At the CCSD(T)//ωB97X-D3(BJ) level, the dissociation of MnOCl into MnCl and O in the gas phase (remark: not checked against measurements) shows a bond dissociation energy at 0 K of 3.95 eV.

At the PBE0-D3(BJ)//ωB97X-D3(BJ) level, the dissociation of BaCl₂ into BaCl and Cl in the gas phase (remark: not checked against measurements) shows a bond dissociation energy at 0 K of 4.92 eV.

According to PBE0-D3(BJ)//ωB97X-D3(BJ), the dissociation of GaCl(OH) into Ga(OH) and Cl in the gas phase (remark: not checked against measurements) has a bond dissociation energy at 0 K of 2.23 eV.

According to r2SCAN-D4//ωB97X-D3(BJ), the gas-phase dissociation InMe(NHtBu) → In(NHtBu) + CH3 (remark: not checked against measurements) has a bond dissociation energy at 0 K of 0.74 eV.

At the PBE0-D3(BJ)//ωB97X-D3(BJ) level, the gas-phase dissociation Mo(NtBu)2(NH2) → Mo(NtBu)(NH2) + NtBu (remark: not checked against measurements) shows a bond dissociation energy at 0 K of 4.58 eV.

At the B2GP-PLYP-D3(BJ)//ωB97X-D3(BJ) level, the gas-phase dissociation LaCl2(NHMe) → LaCl(NHMe) + Cl (remark: not checked against measurements) shows a bond dissociation energy at 0 K of 5.36 eV.

At the CCSD(T)//ωB97X-D3(BJ) level, the gas-phase dissociation CF3OCF=CF2 → CF2OCFCF2 + F (parent molecule: perfluoro(methyl vinyl ether)) (remark: not checked against measurements) shows a bond dissociation energy at 0 K of 5.46 eV.

According to B2GP-PLYP-D3(BJ)//ωB97X-D3(BJ), the gas-phase dissociation Nb(O)Me → NbMe + O (remark: not checked against measurements) has a bond dissociation energy at 0 K of 7.81 eV.

According to r2SCAN-D4//ωB97X-D3(BJ), the gas-phase dissociation Mo(NtBu)2(OH) → Mo(NtBu)(OH) + NtBu (remark: not checked against measurements) has a bond dissociation energy at 0 K of 4.43 eV.

At the r2SCAN-D4//ωB97X-D3(BJ) level, the gas-phase dissociation Mo(NtBu)2Cl2 → Mo(NtBu)2Cl + Cl (remark: not checked against measurements) shows a bond dissociation energy at 0 K of 4.32 eV.

According to r2SCAN-D4//ωB97X-D3(BJ), the gas-phase dissociation Ti(SiMe3)Cl3 → Ti(SiMe3)Cl2 + Cl (remark: not checked against measurements) has a bond dissociation energy at 0 K of 4.72 eV.

At the B2GP-PLYP-D3(BJ)//ωB97X-D3(BJ) level, the dissociation of gaseous Ba(OH)₂ into Ba(OH) and OH (remark: not checked against measurements) shows a bond dissociation energy at 0 K of 4.44 eV.

According to B2GP-PLYP-D3(BJ)//ωB97X-D3(BJ), the dissociation of gaseous WF₃(NH₂) into WF₃ and NH₂ (remark: not checked against measurements; a ground state's spin is unsure) has a bond dissociation energy at 0 K of 3.84 eV.

According to PBE0-D3(BJ)//ωB97X-D3(BJ), the dissociation of gaseous MoCl₃(NH₂) into MoCl₃ and NH₂ (remark: not checked against measurements) has a bond dissociation energy at 0 K of 3.03 eV.

At the ωB97M-V//ωB97X-D3(BJ) level, the gas-phase dissociation Te(OH)(OMe) → Te(OMe) + OH (remark: not checked against measurements) shows a bond dissociation energy at 0 K of 2.82 eV.

At the PBE0-D3(BJ)//ωB97X-D3(BJ) level, the gas-phase dissociation TiCl3(OiPr) → TiCl3 + OiPr (remark: not checked against measurements) shows a bond dissociation energy at 0 K of 4.02 eV.